Relaxed structures from a DFT study of an interstitial O2 molecule in amorphous Ga-Zn oxide (Ga:Zn = 2:1)

They can include metastable forms and reference structures, such as a clean host or a free molecule. Learned potentials proposed many of the starting structures, and made any amorphous part.

A periodic cell (Ga48O98Zn24, net moment 2 μB), relaxed in r2SCAN:
170
Lattice="12.9038 0 0 0 12.9038 0 0 0 12.9038" pbc="T T T"
O 6.72 6.256 0.081
O 9.043 0.253 0.213
Ga 5.599 2.685 0.163
O 10.929 2.733 0.188
Zn 2.534 4.626 0.217
Ga 9.133 3.328 0.32
O 9.432 5.154 0.334
Ga 12.197 10.89 0.296
O 5.833 0.716 0.383
Ga 4.779 9.315 0.485
O 0.825 3.675 0.614
O 4.331 11.069 0.577
O 3.771 3.013 0.772
O 1.809 0.703 1.053
O 9.08 10.394 1.096
O 11.538 12.511 1.101
O 11.959 6.16 1.313
O 6.397 8.925 1.338
O 11.652 9.434 1.31
Ga 9.733 12.036 1.512
Ga 1.897 7.709 1.559
O 3.667 8.346 1.625
Ga 5.253 12.272 1.591
Ga 7.002 7.146 1.703
O 8.817 7.35 1.719
O 2.056 5.886 1.808
Ga 10.195 6.173 1.923
Zn 12.883 0.745 2.012
O 8.978 2.638 2.048
O 5.986 3.14 1.977
Zn 0.34 4.838 2.086
Ga 7.659 10.009 2.091
O 6.833 11.696 2.378
Ga 4.2 3.304 2.543
Ga 2.55 0.549 2.746
Zn 10.7 3.061 2.662
O 1.019 8.593 2.918
Ga 7.487 2.971 3.036
Ga 12.134 9.081 3.01
O 4.091 12.487 3.018
O 12.33 2.324 3.05
O 5.934 6.902 3.147
O 10.355 4.908 3.254
Ga 4.537 8.08 3.287
O 9.421 12.275 3.301
O 3.091 2.18 3.502
O 0.986 12.807 3.452
O 10.933 7.745 3.61
O 4.157 4.684 3.666
O 8.051 9.379 3.804
Ga 7.688 12.607 3.804
Zn 2.468 5.586 3.878
O 7.161 1.425 4.007
O 7.613 4.525 3.957
O 0.632 4.74 4.024
O 5.049 9.714 3.998
O 11.967 10.594 4.108
O 3.146 7.416 4.292
Zn 5.844 5.293 4.386
Zn 3.794 11.193 4.538
Ga 0.182 3.006 4.594
Ga 9.429 8.278 4.582
Zn 12.175 6.298 4.674
Ga 9.269 5.107 4.817
Ga 1.767 8.711 4.817
O 1.922 10.598 4.791
Zn 10.259 11.177 4.769
Ga 0.423 11.697 4.795
Ga 6.621 9.9 4.942
O 8.511 6.796 5.063
O 7.137 11.635 5.284
Ga 3.056 2.336 5.41
O 0.542 7.473 5.352
O 1.317 1.817 5.479
Zn 6.193 1.802 5.612
O 10.898 5.562 5.845
O 4.345 1.181 5.892
O 9.832 9.487 5.939
O 12.097 2.894 6.143
O 5.248 6.163 6.125
O 9.589 12.365 6.107
O 6.212 3.598 6.208
O 9.194 3.689 6.164
O 3.043 3.971 6.211
Zn 7.043 6.911 6.3
O 12.533 12.588 6.253
Zn 3.651 7.148 6.38
O 6.601 8.799 6.392
O 4.404 11.316 6.448
O 2.746 8.824 6.518
Ga 10.911 4.058 6.898
Ga 0.234 1.374 7
Ga 7.952 12.278 7.015
Zn 4.805 4.487 7.122
Ga 4.927 0.018 7.228
O 6.678 0.698 7.158
Ga 7.697 3.899 7.2
Zn 0.628 7.408 7.328
O 2.251 6.378 7.442
O 12.548 9.068 7.404
Ga 10.823 12.649 7.428
Ga 10.791 9.444 7.497
Ga 3.304 10.229 7.484
O 7.611 5.692 7.714
Ga 2.274 4.632 7.789
O 11.528 1.299 8.099
Ga 6.332 9.377 8.081
O 7.045 11.065 8.191
O 1.46 1.257 8.387
O 11.196 11.108 8.403
O 2.058 11.15 8.424
O 9.032 0.059 8.513
Zn 0.337 10.44 8.546
O 0.763 4.062 8.579
O 10.866 4.246 8.738
O 4.583 9.383 8.682
O 7.786 3.106 8.825
O 3.823 4.171 8.784
O 4.409 0.113 8.935
O 12.486 6.729 8.955
O 10.194 8.586 9.085
O 7.269 8.206 9.21
Zn 2.493 12.797 9.318
Ga 8.29 1.457 9.396
Ga 7.181 6.295 9.364
Ga 12.399 5.005 9.512
Zn 1.43 2.578 9.744
Zn 9.25 4.073 9.834
Ga 11.312 1.643 9.869
O 2.651 7.415 10.002
Ga 11.773 8.071 9.971
Ga 7.162 11.557 10.013
O 5.628 5.873 10.15
Ga 8.716 8.887 10.196
O 0.232 9.296 10.186
O 2.118 6.379 10.31
Zn 10.535 11.409 10.302
O 8.702 10.693 10.42
O 9.637 2.236 10.483
O 8.53 5.701 10.499
Ga 4.519 9.714 10.511
O 7.158 0.47 10.592
Zn 4.803 0.938 10.585
Ga 4.081 4.1 10.611
O 12.579 2.666 10.686
O 11.436 0.114 10.844
O 5.76 10.94 10.93
O 5.197 2.717 11.239
O 2.442 3.294 11.182
O 2.911 10.104 11.215
O 2.984 0.368 11.266
O 12.453 5.209 11.415
Ga 1.297 9.378 11.647
O 11.201 7.653 11.673
Ga 5.283 6.548 11.802
O 4.904 8.356 11.812
O 8.606 8.173 11.872
O 11.047 10.483 11.877
O 3.948 5.342 12.05
Ga 8.482 6.378 12.216
Ga 12.421 3.553 12.272
Ga 7.499 0.826 12.413
Zn 2.72 11.772 12.449
Zn 10.814 0.84 12.458
Zn 2.463 1.857 12.534
O 7.556 2.696 12.527
Ga 12.464 6.729 12.54
O 1.132 7.799 12.728
Zn 10.099 9.078 12.859
O 1.055 10.782 12.852

A periodic cell (Ga48O98Zn24, net moment 2 μB), relaxed in HSE06:
170
Lattice="12.9038 0 0 0 12.9038 0 0 0 12.9038" pbc="T T T"
O 6.718 6.267 0.07
O 9.036 0.253 0.225
Ga 5.594 2.666 0.171
O 10.917 2.733 0.173
Zn 2.536 4.619 0.213
Ga 9.126 3.305 0.32
O 9.405 5.133 0.312
Ga 12.202 10.902 0.3
O 5.835 0.704 0.389
Ga 4.786 9.308 0.483
O 0.807 3.693 0.602
O 4.35 11.061 0.568
O 3.771 3.011 0.777
O 1.792 0.727 1.082
O 9.075 10.398 1.102
O 11.535 12.515 1.106
O 11.93 6.149 1.295
O 6.404 8.93 1.339
O 11.654 9.467 1.327
Ga 9.735 12.034 1.514
Ga 1.893 7.725 1.56
O 3.662 8.362 1.624
Ga 5.253 12.262 1.595
Ga 7.004 7.152 1.691
O 8.817 7.324 1.723
O 2.048 5.904 1.794
Ga 10.161 6.113 1.872
Zn 12.879 0.747 2.04
O 5.978 3.119 1.983
O 8.964 2.64 2.051
Zn 0.335 4.855 2.075
Ga 7.658 10.014 2.098
O 6.829 11.694 2.387
Ga 4.196 3.292 2.546
Zn 10.672 3.044 2.702
Ga 2.549 0.548 2.755
O 1.013 8.592 2.923
Ga 7.476 2.967 3.042
Ga 12.136 9.103 3.02
O 4.08 12.471 3.006
O 12.306 2.319 3.078
O 5.921 6.904 3.117
O 10.324 4.902 3.24
Ga 4.538 8.087 3.279
O 9.414 12.272 3.297
O 3.113 2.164 3.516
O 0.994 12.814 3.474
O 4.14 4.681 3.65
O 10.954 7.783 3.65
Zn 2.46 5.602 3.849
O 8.055 9.376 3.803
Ga 7.688 12.605 3.808
O 7.163 1.421 4.011
O 7.596 4.518 3.963
O 0.625 4.742 4.01
O 5.061 9.708 4.003
O 11.971 10.612 4.116
O 3.152 7.424 4.282
Zn 5.826 5.306 4.363
Zn 3.794 11.179 4.541
Ga 0.174 3.022 4.6
Ga 9.435 8.282 4.591
Zn 12.166 6.339 4.675
Ga 9.257 5.117 4.808
Ga 1.775 8.71 4.824
O 1.918 10.593 4.792
Zn 10.258 11.187 4.774
Ga 0.428 11.7 4.805
Ga 6.631 9.896 4.944
O 8.51 6.804 5.059
O 7.154 11.625 5.283
Ga 3.054 2.338 5.42
O 0.575 7.459 5.363
O 1.312 1.845 5.486
Zn 6.192 1.793 5.619
O 10.893 5.56 5.821
O 4.34 1.184 5.899
O 9.834 9.491 5.947
O 5.256 6.158 6.112
O 9.593 12.373 6.115
O 12.097 2.906 6.15
O 6.216 3.579 6.229
O 9.192 3.705 6.155
O 3.052 3.961 6.234
Zn 7.046 6.914 6.305
O 12.54 12.596 6.259
Zn 3.654 7.142 6.373
O 6.604 8.804 6.396
O 2.773 8.831 6.507
O 4.402 11.322 6.453
Ga 10.906 4.07 6.884
Ga 0.228 1.382 6.998
Ga 7.957 12.277 7.018
Zn 4.811 4.482 7.121
Ga 4.923 0.021 7.226
O 6.674 0.678 7.152
Ga 7.701 3.899 7.196
Zn 0.636 7.403 7.334
O 12.548 9.066 7.403
Ga 10.826 12.652 7.431
O 2.27 6.381 7.459
Ga 10.798 9.45 7.497
Ga 3.318 10.225 7.487
O 7.609 5.688 7.714
Ga 2.291 4.638 7.803
O 11.523 1.301 8.1
Ga 6.345 9.381 8.083
O 7.064 11.06 8.197
O 1.44 1.262 8.393
O 2.071 11.137 8.428
O 11.2 11.112 8.397
O 9.029 0.061 8.514
Zn 0.345 10.43 8.544
O 0.777 4.085 8.593
O 10.869 4.266 8.719
O 4.599 9.386 8.683
O 7.803 3.094 8.81
O 3.83 4.175 8.8
O 4.397 0.14 8.924
O 12.481 6.733 8.953
O 10.203 8.597 9.085
O 7.29 8.21 9.2
Zn 2.487 12.804 9.296
Ga 8.297 1.454 9.403
Ga 7.193 6.304 9.357
Ga 12.395 5.013 9.506
Zn 1.407 2.59 9.747
Zn 9.255 4.074 9.809
Ga 11.308 1.641 9.867
O 2.677 7.398 10.011
Ga 11.777 8.075 9.965
Ga 7.175 11.552 10.014
O 5.643 5.9 10.139
Ga 8.727 8.885 10.196
O 0.237 9.293 10.185
O 2.115 6.395 10.312
Zn 10.543 11.406 10.301
O 8.706 10.686 10.427
O 9.638 2.24 10.475
O 8.531 5.698 10.489
Ga 4.528 9.703 10.511
O 7.176 0.46 10.598
Zn 4.788 0.924 10.591
Ga 4.068 4.072 10.621
O 12.562 2.672 10.685
O 11.427 0.121 10.843
O 5.76 10.939 10.908
O 2.44 3.272 11.191
O 2.92 10.069 11.225
O 2.977 0.353 11.271
O 5.192 2.701 11.251
O 12.437 5.214 11.407
Ga 1.29 9.375 11.647
O 11.218 7.668 11.667
Ga 5.282 6.542 11.788
O 4.919 8.352 11.815
O 8.626 8.161 11.864
O 11.058 10.493 11.884
O 3.955 5.331 12.036
Ga 8.467 6.371 12.197
Ga 12.405 3.561 12.266
Ga 7.495 0.815 12.417
Zn 2.74 11.739 12.425
Zn 10.808 0.833 12.462
Zn 2.46 1.837 12.544
O 7.548 2.68 12.537
Ga 12.459 6.729 12.536
O 1.118 7.806 12.735
O 1.053 10.786 12.835
Zn 10.106 9.091 12.859

A periodic cell (Ga48O98Zn24, charge -1, net moment 1 μB), relaxed in r2SCAN:
170
Lattice="12.9038 0 0 0 12.9038 0 0 0 12.9038" pbc="T T T"
Zn 10.149 9.036 0.006
Ga 5.615 2.638 0.13
Ga 9.187 3.14 0.126
Zn 2.491 4.641 0.157
O 9.064 0.136 0.255
O 11.037 2.569 0.29
O 5.798 0.64 0.384
Ga 4.879 9.229 0.421
Ga 12.3 10.767 0.468
O 4.363 10.966 0.545
O 3.797 3.005 0.743
O 0.841 3.631 0.716
O 1.78 0.732 1.075
O 9.158 10.261 1.25
O 11.596 12.426 1.211
O 6.503 8.842 1.266
O 11.986 6.138 1.395
O 8.841 6.803 1.363
O 11.786 9.292 1.436
Ga 1.987 7.728 1.492
O 3.824 8.191 1.538
Ga 7.014 7.027 1.615
Ga 9.793 11.934 1.561
Ga 5.224 12.205 1.569
O 2.057 5.915 1.66
O 8.997 2.743 1.948
O 6.003 3.155 1.95
Zn 12.874 0.777 2.077
Ga 7.641 9.974 2.126
Zn 0.479 4.902 2.189
Ga 10.401 6.463 2.298
O 6.811 11.649 2.373
Zn 10.746 3.173 2.524
Ga 4.208 3.343 2.504
Ga 2.552 0.586 2.74
O 1.314 8.903 2.722
Ga 7.531 2.998 2.978
O 4.074 12.474 2.986
O 12.261 2.304 3.141
O 6.026 6.873 3.144
Ga 12.294 8.966 3.204
O 10.377 4.931 3.323
Ga 4.541 7.967 3.251
O 9.406 12.235 3.329
O 10.624 7.918 3.443
O 3.12 2.208 3.501
O 1.021 12.829 3.5
O 4.216 4.72 3.638
O 7.939 9.305 3.834
Ga 7.674 12.597 3.786
O 7.182 1.433 3.958
O 7.673 4.473 4.03
O 4.976 9.65 3.967
O 0.734 4.678 4.131
O 11.999 10.637 4.11
O 3.12 7.376 4.292
Zn 5.915 5.234 4.377
Zn 2.599 5.333 4.5
Zn 3.776 11.199 4.479
Ga 0.134 2.973 4.658
O 0.12 7.957 4.722
Ga 9.34 8.322 4.683
Ga 1.782 8.76 4.673
Zn 10.32 11.215 4.806
Ga 0.432 11.722 4.839
Ga 9.376 5.105 4.902
Ga 6.527 9.909 4.932
O 1.952 10.637 4.921
O 8.552 6.764 5.162
Zn 12.746 6.172 5.318
O 7.108 11.628 5.263
Ga 3.044 2.334 5.409
O 1.318 1.81 5.525
Zn 6.215 1.818 5.571
O 4.351 1.201 5.883
O 11.074 5.563 5.955
O 9.815 9.521 5.992
O 3.052 4.035 6.134
O 5.147 6.13 6.127
O 9.588 12.374 6.142
O 12.119 2.896 6.254
O 6.265 3.575 6.274
O 9.262 3.762 6.279
Zn 6.967 6.89 6.257
Zn 3.626 7.198 6.306
O 12.517 12.591 6.303
O 6.53 8.78 6.364
O 4.389 11.283 6.405
O 1.594 6.176 6.542
O 2.575 8.723 6.563
Ga 7.94 12.304 7.01
O 6.65 0.695 7.112
Ga 0.216 1.357 7.053
Ga 10.967 4.086 7.055
Ga 4.913 -0.001 7.194
Zn 4.829 4.417 7.158
Ga 7.739 3.905 7.296
O 12.545 9.066 7.363
Ga 3.231 10.212 7.411
Ga 10.782 9.419 7.544
Ga 10.76 12.669 7.524
Ga 2.244 4.867 7.749
O 7.501 5.705 7.672
Zn 0.781 7.584 7.67
Ga 6.308 9.405 8.047
O 11.512 1.3 8.179
O 7.063 11.069 8.161
O 1.44 1.246 8.43
O 11.174 11.097 8.442
O 2.012 11.162 8.355
O 8.995 0.118 8.53
Zn 0.275 10.492 8.532
O 0.823 4.179 8.625
O 4.542 9.388 8.586
O 3.743 4.063 8.702
O 4.395 0.091 8.904
O 7.869 3.168 8.944
O 10.887 4.226 8.897
O 2.939 6.459 9.002
O 12.47 6.721 9.075
O 10.179 8.566 9.121
O 2.225 7.563 9.156
O 7.199 8.252 9.205
Ga 7.129 6.334 9.32
Zn 2.483 12.772 9.324
Ga 8.32 1.503 9.511
Ga 12.432 4.988 9.65
Zn 1.445 2.632 9.71
Ga 11.311 1.675 9.953
Ga 7.202 11.527 9.991
Zn 9.301 4.208 10.149
O 5.622 5.753 10.101
Ga 11.721 8.051 10.06
Ga 8.673 8.833 10.231
O 0.115 9.368 10.187
O 8.573 5.994 10.346
Ga 4.506 9.655 10.428
O 8.742 10.662 10.408
Zn 10.599 11.341 10.406
Zn 4.793 0.962 10.533
Ga 4.055 4.11 10.544
O 7.167 0.416 10.613
O 9.644 2.224 10.642
O 12.583 2.739 10.706
O 11.475 0.097 10.851
O 5.792 10.841 10.854
O 2.896 10.099 11.088
O 5.182 2.722 11.2
O 2.443 3.264 11.184
O 3.01 0.34 11.266
O 12.587 5.209 11.533
Ga 1.301 9.357 11.566
Ga 5.257 6.49 11.728
O 4.909 8.31 11.722
O 11.219 7.637 11.773
O 3.853 5.371 11.939
O 8.624 8.191 11.927
O 11.047 10.543 12.072
Ga 8.575 6.34 12.221
O 9.543 4.757 12.338
Ga 12.445 3.528 12.364
Zn 2.775 11.698 12.381
Ga 7.49 0.674 12.461
Zn 10.914 0.676 12.538
Zn 2.464 1.84 12.539
O 7.516 2.521 12.524
Ga 12.516 6.73 12.633
O 1.174 7.814 12.66
O 1.099 10.762 12.792
O 6.698 6.185 12.889

A periodic cell (Ga48O98Zn24, charge -1, net moment 1 μB), relaxed in HSE06:
170
Lattice="12.9038 0 0 0 12.9038 0 0 0 12.9038" pbc="T T T"
Zn 10.148 9.048 0.005
Ga 5.615 2.625 0.133
Ga 9.176 3.147 0.141
Zn 2.496 4.635 0.147
O 9.057 0.139 0.267
O 11.021 2.578 0.285
O 5.805 0.633 0.386
Ga 4.883 9.228 0.419
Ga 12.298 10.774 0.468
O 4.38 10.965 0.536
O 3.802 3.002 0.744
O 0.827 3.644 0.701
O 1.766 0.75 1.096
O 9.147 10.272 1.249
O 11.591 12.429 1.212
O 6.506 8.851 1.266
O 11.976 6.138 1.389
O 8.838 6.803 1.364
Ga 1.987 7.728 1.484
O 3.816 8.211 1.539
O 11.779 9.318 1.45
O 2.06 5.919 1.642
Ga 7.015 7.039 1.601
Ga 9.793 11.935 1.562
Ga 5.226 12.202 1.568
O 8.985 2.752 1.955
O 5.999 3.133 1.955
Zn 12.868 0.778 2.095
Ga 7.64 9.979 2.13
Zn 0.486 4.912 2.177
Ga 10.396 6.465 2.297
O 6.805 11.647 2.382
Zn 10.727 3.173 2.546
Ga 4.21 3.326 2.504
Ga 2.549 0.581 2.746
O 1.304 8.881 2.721
Ga 7.522 2.991 2.988
O 4.064 12.462 2.972
O 6.014 6.878 3.116
O 12.246 2.309 3.156
Ga 4.537 7.974 3.245
Ga 12.295 8.972 3.207
O 10.357 4.938 3.322
O 9.4 12.229 3.326
O 10.625 7.915 3.441
O 3.135 2.193 3.507
O 1.022 12.84 3.517
O 4.208 4.708 3.623
O 7.944 9.299 3.831
Ga 7.674 12.593 3.791
O 7.187 1.426 3.966
O 7.657 4.463 4.042
O 4.987 9.641 3.977
O 0.734 4.675 4.126
O 12.003 10.638 4.118
Zn 5.904 5.254 4.348
O 3.121 7.38 4.287
Zn 2.602 5.324 4.496
Zn 3.779 11.187 4.478
Ga 0.127 2.977 4.664
O 0.121 7.961 4.724
Ga 9.345 8.316 4.682
Ga 1.78 8.757 4.671
Zn 10.32 11.215 4.805
Ga 0.436 11.718 4.839
Ga 9.367 5.108 4.904
Ga 6.539 9.9 4.933
O 1.95 10.63 4.898
O 8.551 6.765 5.161
Zn 12.748 6.172 5.307
O 7.119 11.614 5.261
Ga 3.043 2.335 5.411
O 1.316 1.832 5.532
Zn 6.22 1.812 5.582
O 4.348 1.211 5.89
O 11.078 5.557 5.946
O 9.829 9.507 5.988
O 3.056 4.035 6.136
O 5.154 6.133 6.107
O 9.589 12.366 6.149
O 12.117 2.897 6.26
O 6.274 3.553 6.308
O 9.262 3.775 6.282
Zn 6.972 6.895 6.271
Zn 3.621 7.197 6.295
O 12.525 12.592 6.301
O 6.538 8.786 6.372
O 4.377 11.293 6.41
O 1.609 6.177 6.55
O 2.587 8.735 6.553
Ga 0.211 1.354 7.05
Ga 7.942 12.296 7.012
O 6.645 0.67 7.106
Ga 10.965 4.09 7.05
Zn 4.835 4.422 7.147
Ga 4.905 0.004 7.192
Ga 7.746 3.906 7.306
O 12.546 9.064 7.372
Ga 3.238 10.211 7.416
Ga 10.787 9.42 7.543
Ga 10.756 12.669 7.527
O 7.494 5.702 7.679
Zn 0.788 7.586 7.679
Ga 2.252 4.866 7.751
Ga 6.316 9.408 8.053
O 11.512 1.292 8.18
O 7.078 11.063 8.169
O 1.424 1.256 8.433
O 11.174 11.097 8.435
O 2.019 11.152 8.363
O 8.995 0.121 8.522
Zn 0.277 10.489 8.535
O 0.831 4.203 8.639
O 4.553 9.393 8.587
O 3.748 4.08 8.702
O 4.383 0.119 8.894
O 7.886 3.159 8.944
O 10.894 4.243 8.888
O 2.953 6.478 8.988
O 12.471 6.736 9.079
O 2.251 7.563 9.149
O 10.184 8.574 9.12
O 7.21 8.253 9.201
Ga 7.141 6.338 9.323
Zn 2.477 12.782 9.304
Ga 8.331 1.498 9.514
Ga 12.427 5.009 9.642
Zn 1.426 2.649 9.713
Ga 11.317 1.664 9.952
Ga 7.208 11.522 9.995
Zn 9.306 4.203 10.146
O 5.637 5.764 10.1
Ga 11.722 8.062 10.06
Ga 8.678 8.83 10.229
O 0.115 9.373 10.193
O 8.579 5.994 10.344
Ga 4.508 9.643 10.428
O 8.741 10.655 10.411
Zn 10.599 11.339 10.406
Zn 4.769 0.962 10.538
Ga 4.054 4.098 10.544
O 7.191 0.405 10.619
O 9.654 2.218 10.631
O 12.579 2.724 10.716
O 5.789 10.835 10.834
O 11.466 0.097 10.856
O 2.901 10.068 11.101
O 5.183 2.717 11.205
O 2.452 3.252 11.183
O 3.001 0.329 11.27
O 12.563 5.208 11.525
Ga 1.295 9.351 11.571
Ga 5.258 6.487 11.719
O 4.919 8.307 11.726
O 11.231 7.649 11.771
O 3.86 5.366 11.925
O 8.636 8.184 11.92
O 11.051 10.548 12.075
Ga 8.568 6.339 12.214
O 9.519 4.754 12.337
Ga 12.428 3.531 12.359
Zn 2.782 11.673 12.367
Ga 7.493 0.675 12.461
Zn 10.898 0.681 12.54
Zn 2.462 1.829 12.544
O 7.515 2.517 12.534
Ga 12.508 6.725 12.628
O 1.162 7.811 12.661
O 1.093 10.757 12.787
O 6.698 6.197 12.882

A periodic cell (Ga48O98Zn24, charge -2), relaxed in r2SCAN:
170
Lattice="12.9038 0 0 0 12.9038 0 0 0 12.9038" pbc="T T T"
O 6.67 6.348 0.014
O 10.866 2.705 0.133
O 8.983 0.306 0.209
Ga 9.082 3.318 0.229
O 9.366 5.148 0.23
Ga 12.177 10.85 0.272
O 5.85 0.61 0.501
O 0.796 3.482 0.511
Ga 4.812 9.255 0.473
O 3.663 3.056 0.641
O 4.331 11.006 0.611
O 1.847 0.572 1.043
O 9.068 10.42 1.049
O 11.52 12.495 1.043
O 11.937 6.038 1.325
O 11.606 9.433 1.326
O 2.084 5.751 1.413
O 6.414 8.915 1.406
Ga 1.949 7.558 1.526
Ga 9.698 12.074 1.477
O 3.686 8.289 1.612
Ga 5.26 12.205 1.635
Ga 7.006 7.13 1.666
O 8.843 7.319 1.736
O 5.915 3.255 1.824
Ga 10.147 6.039 1.815
Zn 12.901 0.696 1.976
O 8.894 2.639 1.958
Zn 0.512 4.747 1.987
Ga 7.704 9.98 2.102
Ga 4.092 3.406 2.38
O 6.824 11.61 2.45
Zn 10.64 2.987 2.579
Ga 2.574 0.519 2.752
Ga 7.377 2.983 2.906
O 12.256 2.246 3.018
O 0.99 8.348 2.961
Ga 12.167 9.033 2.985
O 4.079 12.422 3.06
O 10.236 4.815 3.177
O 5.995 6.887 3.159
Ga 4.549 8.004 3.285
O 9.409 12.309 3.272
O 3.082 2.201 3.386
O 0.995 12.766 3.436
O 4.112 4.766 3.52
O 11.04 7.73 3.73
O 8.145 9.397 3.821
Ga 7.666 12.628 3.779
O 7.076 1.439 3.914
O 0.612 4.717 3.938
O 7.529 4.459 3.956
O 5.051 9.663 3.987
O 11.94 10.564 4.061
O 3.175 7.342 4.278
Zn 5.765 5.256 4.357
Ga 0.123 3.015 4.521
Zn 2.507 5.447 4.489
Zn 3.75 11.091 4.527
Ga 9.481 8.233 4.606
Ga 9.211 5.07 4.748
Zn 12.265 6.31 4.705
O 1.863 10.474 4.702
Zn 10.223 11.141 4.723
Ga 1.826 8.57 4.836
Ga 0.411 11.633 4.751
Ga 6.64 9.9 4.882
O 8.49 6.775 5
Ga 3.001 2.467 5.287
O 7.139 11.636 5.257
O 1.288 1.835 5.377
Zn 6.137 1.882 5.526
O 0.842 7.15 5.548
O 10.875 5.545 5.739
O 4.276 1.327 5.853
O 2.936 4.157 5.94
O 9.857 9.452 5.965
O 12.074 2.912 6.101
O 9.135 3.7 6.148
O 5.202 6.173 6.128
O 9.578 12.343 6.063
O 6.09 3.639 6.242
Zn 7.006 6.902 6.219
O 12.52 12.563 6.189
O 6.582 8.807 6.341
O 2.9 8.901 6.442
O 4.354 11.416 6.41
Zn 3.79 7.263 6.692
Ga 10.869 4.079 6.83
Ga 0.205 1.364 6.884
Zn 4.516 4.468 7.029
Ga 7.917 12.338 6.956
O 6.624 0.739 7.054
Ga 4.836 0.146 7.177
Ga 7.609 3.936 7.172
O 12.631 9.073 7.295
Ga 10.798 12.634 7.39
Zn 0.75 7.4 7.504
Ga 10.867 9.423 7.484
Ga 3.35 10.293 7.495
O 7.686 5.736 7.638
O 11.506 1.295 8.021
Ga 6.384 9.429 8.024
O 2.541 6.857 8.103
O 7.079 11.117 8.158
O 1.374 1.291 8.304
O 9.018 0.12 8.435
O 11.223 11.108 8.376
O 2.066 11.167 8.422
Zn 0.375 10.401 8.531
O 10.919 4.285 8.667
O 4.652 9.474 8.676
O 7.774 3.138 8.798
O 4.276 0.325 8.853
O 3.928 4.216 8.865
O 1.07 4.468 8.872
O 12.468 6.777 9.006
O 7.438 8.307 9.053
O 10.283 8.634 9.107
Ga 2.577 5.48 9.227
Ga 7.177 6.415 9.241
Zn 2.405 12.867 9.29
Ga 8.324 1.507 9.398
Zn 1.441 2.689 9.555
Ga 12.392 5.037 9.554
Zn 9.263 4.143 9.733
Ga 11.335 1.657 9.791
O 5.517 6.403 9.813
Ga 7.222 11.617 9.966
Ga 11.799 8.103 10.063
Ga 8.774 8.911 10.174
O 0.297 9.286 10.182
Zn 10.555 11.4 10.273
O 9.691 2.321 10.409
O 8.446 5.72 10.419
O 8.702 10.707 10.433
Ga 4.281 3.491 10.499
Ga 4.578 9.725 10.529
O 7.36 0.452 10.609
O 12.585 2.724 10.561
Zn 4.774 0.249 10.745
O 5.6 11.278 10.744
O 11.41 0.136 10.789
O 2.538 3.087 11.081
O 2.517 5.797 11.119
O 5.203 2.088 11.231
O 2.832 0.17 11.256
O 2.971 10.013 11.284
O 12.324 5.186 11.448
Ga 5.174 6.501 11.597
O 3.326 6.951 11.552
O 11.197 7.641 11.725
Ga 1.363 9.28 11.661
O 8.627 8.179 11.831
O 5.286 8.528 11.765
O 11.05 10.439 11.831
O 4.988 4.6 11.852
Ga 8.382 6.388 12.136
Ga 12.365 3.492 12.216
Zn 10.73 0.82 12.395
Ga 7.374 0.871 12.447
O 7.507 2.749 12.413
Zn 2.492 1.722 12.506
Ga 12.45 6.681 12.589
Zn 2.666 11.691 12.574
Zn 2.467 4.554 12.727
Ga 5.56 3.068 12.849
O 0.996 7.845 12.811
Zn 10.09 9.048 12.872
O 1.029 10.694 12.862
